Simulation summary

formula & case & method & remark & intrinsic activation energy of the surface step, from the adsorbed reactant [eV] \\
\hline
reaction Al(CH3CH(CH2)CH3)(iPr-amd)* → Al(iPr-amd)* + CH3CH(CH2)CH3* on Al-terminated NiAl(100) & iPr-amd: N,N'-diisopropylacetamidinate & optB88-vdW//rev-vdW-DF2 & the same calculation in rev-vdW-DF2 missed its lab check & 1.51 \\